Calculated properties

With DFT (r2SCAN), we obtain for AlInPAs [P3m1, no. 156] a single-crystal elastic constant C13 of 36.23 GPa, a single-crystal elastic constant C33 of 151.4 GPa, a single-crystal elastic constant C44 of 30.76 GPa, a νH of 0.276, a Vickers hardness HV from an empirical formula of 5.657 GPa and a longitudinal sound velocity vl (polycrystalline) of 5.343 km/s.

With optB88-vdW, we obtain for InHfS2 [R-3m, no. 166] a single-crystal elastic constant C13 of 6.46 GPa, a single-crystal elastic constant C33 of 80.12 GPa, a single-crystal elastic constant C44 of 0.63 GPa and a νH of 0.364.

Calculations on PtRu [R-3m] with DFT (r2SCAN) yield a single-crystal elastic constant C13 of 179.7 GPa, a single-crystal elastic constant C33 of 564.3 GPa, a single-crystal elastic constant C44 of 163.9 GPa, a νH of 0.287, a longitudinal sound velocity vl (polycrystalline) of 5.463 km/s and an isotropic aggregate VS of 2.986 km/s.

Calculations on calcium carbodiimide [P63/mmc, no. 194] with DFT (PBEsol) yield a single-crystal elastic constant C13 of 56.03 GPa, a single-crystal elastic constant C33 of 211.9 GPa, a single-crystal elastic constant C44 of 5.81 GPa and a νH of 0.383.

Calculations on K2BrI [P4/mmm] with DFT (LDA) yield a single-crystal elastic constant C13 of 4.36 GPa, a single-crystal elastic constant C33 of 44.03 GPa, a single-crystal elastic constant C44 of 3.98 GPa, a νH of 0.299, a longitudinal sound velocity vl (polycrystalline) of 2.961 km/s and an isotropic aggregate VS of 1.586 km/s.

With BLYP, we obtain for TlAgO2 [R-3m, no. 166] a single-crystal elastic constant C13 of 54.28 GPa, a single-crystal elastic constant C33 of 195.3 GPa, a single-crystal elastic constant C44 of 7.42 GPa and a νH of 0.391.

Calculations on Mg4KPAs2 [P4/mmm, no. 123] with DFT (r2SCAN) yield a single-crystal elastic constant C13 of 8.00 GPa, a single-crystal elastic constant C33 of 46.62 GPa, a single-crystal elastic constant C44 of 1.80 GPa and a νH of 0.319.

With DFT (PBEsol), we obtain for GeCrF6 [R-3, no. 148] a single-crystal elastic constant C13 of 17.19 GPa, a single-crystal elastic constant C33 of 73.13 GPa, a single-crystal elastic constant C44 of 16.19 GPa, a largest atomic spin magnetic moment of 3.196 μ_B, a νH of 0.147 and a longitudinal sound velocity vl (polycrystalline) of 3.419 km/s.

Calculations on Co2PtSc [P4/mmm, no. 123] with hybrid DFT (HSE06) yield a single-crystal elastic constant C13 of 73.43 GPa, a single-crystal elastic constant C33 of 196.4 GPa, a single-crystal elastic constant C44 of 68.72 GPa, a largest atomic spin magnetic moment of 1.831 μ_B and a νH of 0.303.

With DFT (PBEsol), we obtain for Ba2SeH2 [I4/mmm, no. 139] a single-crystal elastic constant C13 of 22.53 GPa, a single-crystal elastic constant C33 of 61.58 GPa, a single-crystal elastic constant C44 of 14.72 GPa, a νH of 0.290, a longitudinal sound velocity vl (polycrystalline) of 3.502 km/s and an isotropic aggregate VS of 1.904 km/s.

With r²SCAN+D3(BJ), we obtain for InAlSe3 [R3m, no. 160] a single-crystal elastic constant C13 of 13.82 GPa, a single-crystal elastic constant C33 of 44.19 GPa, a single-crystal elastic constant C44 of 10.86 GPa and a νH of 0.283.

Calculations on Al2Ga3InN6 [R3, no. 146] with DFT (PBEsol) yield a single-crystal elastic constant C13 of 96.53 GPa, a single-crystal elastic constant C33 of 341.3 GPa, a single-crystal elastic constant C44 of 85.83 GPa, a νH of 0.270, a Vickers hardness HV from an empirical formula of 14.96 GPa and a longitudinal sound velocity vl (polycrystalline) of 7.566 km/s.

With DFT (PBEsol), we obtain for Ir2CoCr13 [P4/mmm, no. 123] (remark: doubtful) a single-crystal elastic constant C13 of 158.8 GPa, a single-crystal elastic constant C33 of 402.8 GPa, a single-crystal elastic constant C44 of 138.8 GPa, a largest atomic spin magnetic moment of 1.414 μ_B, a νH of 0.275 and a longitudinal sound velocity vl (polycrystalline) of 6.408 km/s.

With DFT (PBEsol), we obtain for ordered Sc0.8Ga0.2N [I-4m2, no. 119] a single-crystal elastic constant C13 of 133.5 GPa, a single-crystal elastic constant C33 of 195.5 GPa, a single-crystal elastic constant C44 of 65.98 GPa, a νH of 0.359, a longitudinal sound velocity vl (polycrystalline) of 7.466 km/s and an isotropic aggregate VS of 3.500 km/s.

With DFT (PBEsol), we obtain for Zn5In2S8 [I-4m2] a single-crystal elastic constant C13 of 47.44 GPa, a single-crystal elastic constant C33 of 81.28 GPa, a single-crystal elastic constant C44 of 38.49 GPa, a νH of 0.297, a longitudinal sound velocity vl (polycrystalline) of 4.728 km/s and an isotropic aggregate VS of 2.542 km/s.

With DFT (r2SCAN), we obtain for AgCoCaSi2 [I-4m2, no. 119] (on the lattice of CaCoCuSi2) a single-crystal elastic constant C13 of 121.1 GPa, a single-crystal elastic constant C33 of 270.9 GPa, a single-crystal elastic constant C44 of 84.33 GPa, a largest atomic spin magnetic moment of 1.296 μ_B, a νH of 0.287 and a longitudinal sound velocity vl (polycrystalline) of 6.684 km/s.

Calculations on HfAlScMgO6 [R3, no. 146] with DFT (PBEsol) yield a single-crystal elastic constant C13 of 110.4 GPa, a single-crystal elastic constant C33 of 270.8 GPa, a single-crystal elastic constant C44 of 86.40 GPa, a νH of 0.290, a longitudinal sound velocity vl (polycrystalline) of 7.297 km/s and an isotropic aggregate VS of 3.970 km/s.

With SG4, we obtain for VKSe2 [P63/mmc, no. 194] a single-crystal elastic constant C13 of 27.79 GPa, a single-crystal elastic constant C33 of 139.7 GPa, a single-crystal elastic constant C44 of 39.22 GPa, a νH of 0.228, a longitudinal sound velocity vl (polycrystalline) of 4.820 km/s and an isotropic aggregate VS of 2.861 km/s.

Calculations on ordered InTe0.5Se0.5 [P3m1, no. 156] with r²SCAN+D3(BJ) yield a single-crystal elastic constant C13 of 11.67 GPa, a single-crystal elastic constant C33 of 30.23 GPa, a single-crystal elastic constant C44 of 9.59 GPa and a νH of 0.257.

With r²SCAN+D3(BJ), we obtain for WVS2Se2 [P-6m2] a single-crystal elastic constant C13 of 12.30 GPa, a single-crystal elastic constant C33 of 50.03 GPa, a single-crystal elastic constant C44 of 15.20 GPa, a largest atomic spin magnetic moment of 0.981 μ_B and a νH of 0.210.

Calculations on Al2Fe5Cr [I4/mmm, no. 139] with DFT (r2SCAN) (remark: doubtful: it relaxed to a cell whose proportions differ from the given one's by over 8%) yield a single-crystal elastic constant C13 of 103.0 GPa, a single-crystal elastic constant C33 of 250.9 GPa, a single-crystal elastic constant C44 of 103.4 GPa, a largest atomic spin magnetic moment of 2.737 μ_B, a νH of 0.314 and a longitudinal sound velocity vl (polycrystalline) of 6.056 km/s.

With hybrid DFT (HSE06), we obtain for SnNbTiHf [P4mm, no. 99] a single-crystal elastic constant C13 of 95.55 GPa, a single-crystal elastic constant C33 of 203.1 GPa, a single-crystal elastic constant C44 of 79.02 GPa, a νH of 0.308, a longitudinal sound velocity vl (polycrystalline) of 4.733 km/s and an isotropic aggregate VS of 2.495 km/s.

With DFT (PBEsol), we obtain for AlFe6Si [P4/mmm, no. 123] a single-crystal elastic constant C13 of 179.2 GPa, a single-crystal elastic constant C33 of 232.8 GPa, a single-crystal elastic constant C44 of 142.5 GPa, a largest atomic spin magnetic moment of 2.324 μ_B and a νH of 0.333.

Calculations on LuBaTe2Br [P4/mmm, no. 123] with DFT (LDA) yield a single-crystal elastic constant C13 of 14.90 GPa, a single-crystal elastic constant C33 of 109.4 GPa, a single-crystal elastic constant C44 of 13.28 GPa, a νH of 0.287, a longitudinal sound velocity vl (polycrystalline) of 3.453 km/s and an isotropic aggregate VS of 1.888 km/s.

With DFT (r2SCAN), we obtain for Al2GaIn2As5 [I-4m2, no. 119] a single-crystal elastic constant C13 of 50.58 GPa, a single-crystal elastic constant C33 of 102.0 GPa, a single-crystal elastic constant C44 of 48.14 GPa, a νH of 0.265, a Vickers hardness HV from an empirical formula of 5.717 GPa and a longitudinal sound velocity vl (polycrystalline) of 4.943 km/s.

With DFT (PBEsol), we obtain for Cu2IrBa [R-3m, no. 166] a single-crystal elastic constant C13 of 20.79 GPa, a single-crystal elastic constant C33 of 115.7 GPa, a single-crystal elastic constant C44 of 9.13 GPa and a νH of 0.348.

With DFT (PBEsol), we obtain for HfU2 [P6/mmm, no. 191] a single-crystal elastic constant C13 of 39.45 GPa, a single-crystal elastic constant C33 of 288.8 GPa, a single-crystal elastic constant C44 of 115.8 GPa, a νH of 0.184, a longitudinal sound velocity vl (polycrystalline) of 3.812 km/s and an isotropic aggregate VS of 2.372 km/s.

With DFT (r2SCAN), we obtain for GaInLa2C2O2 [P3m1, no. 156] a single-crystal elastic constant C13 of 88.19 GPa, a single-crystal elastic constant C33 of 180.7 GPa, a single-crystal elastic constant C44 of 64.99 GPa, a νH of 0.291, a longitudinal sound velocity vl (polycrystalline) of 5.658 km/s and an isotropic aggregate VS of 3.072 km/s.

Calculations on Ga6MoNb [P4/mmm, no. 123] (on the lattice of NbMoAl6) with DFT (r2SCAN) yield a single-crystal elastic constant C13 of 72.20 GPa, a single-crystal elastic constant C33 of 281.2 GPa, a single-crystal elastic constant C44 of 87.53 GPa, a largest atomic spin magnetic moment of 0.799 μ_B, a νH of 0.245 and a longitudinal sound velocity vl (polycrystalline) of 5.587 km/s.

With DFT (PBEsol), we obtain for BaEu4Y4 [I4/mmm] a single-crystal elastic constant C13 of 20.73 GPa, a single-crystal elastic constant C33 of 34.27 GPa, a single-crystal elastic constant C44 of 23.90 GPa, a largest atomic spin magnetic moment of 7.124 μ_B, a νH of 0.257 and a longitudinal sound velocity vl (polycrystalline) of 2.735 km/s.

Calculations on cadmium(II) telluride [R-3m, no. 166] with rev-vdW-DF2 yield a single-crystal elastic constant C13 of 9.87 GPa, a single-crystal elastic constant C33 of 25.01 GPa, a single-crystal elastic constant C44 of 9.36 GPa and a νH of 0.269. Experimentally, CdTe (zincblende, F-43m) has a Poisson's ratio of 0.41.

With hybrid DFT (HSE06), we obtain for Fe2YSrO5 [P4/mmm, no. 123] a single-crystal elastic constant C13 of 68.90 GPa, a single-crystal elastic constant C33 of 192.9 GPa, a single-crystal elastic constant C44 of 51.77 GPa, a largest atomic spin magnetic moment of 3.925 μ_B, a νH of 0.289 and a longitudinal sound velocity vl (polycrystalline) of 6.697 km/s.